Simulation summary

crystal, symmetry, theory, formation enthalpy [eV per atom]
KNiTiS3, P21/m, r2SCAN, -1.31
PaV3O6, R3, r2SCAN+rVV10, -2.95